Calculations on F-43m ZnTe containing 2.8×10²⁰ cm⁻³ of As_Te defects (1.56% of Te sites) (non-SOC calculation, ordered array of charge-neutral dopants, undoped r2SCAN+rVV10 cell parameters) with r²SCAN (remark: not checked against measurements) yield a doped-to-undoped band velocity ratio at the Fermi surface, corrected for supercell band folding of 0.96, a spectral weight of the unfolded band at the Fermi surface of 92 %, a proportion of the band's wavefunction weight on As sites at E = E_F of 3.5 % and a wavefunction weight of the undoped band on the replaced atom at k_F of 1.3 %. Calculations on the 36 Zn atoms in amorphous In-Ga-Zn-O (In:Ga:Zn = 2:1:3) (defect-free, melt-quenched sample 7) with r²SCAN (remark: not checked against measurements; a learned potential made the glass) yield an initial-state Zn 1s XPS shift (std. dev. over atoms) of 0.33 eV, a most negative deviation of the initial-state zinc 1s binding energy from its mean of -0.65 eV and a largest positive deviation of the initial-state Zn 1s core-electron binding energy (CEBE) from its mean over the atoms of 0.86 eV.